We ran PET-MAD-S 1.6 (machine-learned potential) on ordered In₀.₂₅Ga₀.₇₅P₀.₂₅Sb₀.₂₅As₀.₅ in #25 and found that its bulk elastic modulus is 60 GPa.
We ran PBEsol on AlAu₂ in #225 and found that its bulk elastic modulus is 123 GPa.
When BiLa₂PbZr₂ in #74 is calculated with PET-MAD-S 1.6 (machine-learned potential), the bulk elastic modulus is 59 GPa.
When CaScS2 in P63/mmc is calculated with PET-OMAD-S (machine-learned potential), the bulk elastic modulus is 81 GPa.
When GaW₃ in #223 is calculated with PBEsol, the bulk elastic modulus is 278 GPa.
We ran PBEsol on GaHfV in #129 and found that its bulk elastic modulus is 153 GPa.
When BAl4N2As3 in I-4m2 is calculated with PET-OMAD-S (machine-learned potential), the bulk elastic modulus is 114 GPa.
We ran PET-MAD-S 1.6 (machine-learned potential) on GaAl6As5Sb2 in R3m and found that its bulk elastic modulus is 62 GPa.
We ran PBEsol on HfPtSi in #216 and found that its bulk elastic modulus is 175 GPa.
We ran MACE-MPA-0 (machine-learned potential) on B₂Mn₂Tb in #139 (remark: not the ground state) and found that its bulk elastic modulus is 120 GPa.
We ran PBEsol+D3(BJ) on CdPRb in #194 and found that its bulk elastic modulus is 37 GPa.
When FeMnNi in #107 is calculated with PBEsol (remark: doubtful), the bulk elastic modulus is 219 GPa.